First-principles data

Crystal, Symmetry, Functional, Result
Ti3V2Zn, P4/mmm, r2SCAN, mean Bader atomic volume of titanium 12.8 Å^3; mean Bader atomic volume of vanadium 18.8 Å^3; mean Bader atomic volume of zinc 19.3 Å^3
Nd4B4O11F2, C2/c, r2SCAN, mean Bader atomic volume of neodymium 15.6 Å^3; mean Bader atomic volume of boron 1.3 Å^3; mean Bader atomic volume of oxygen 12.3 Å^3; mean Bader atomic volume of fluorine 12.4 Å^3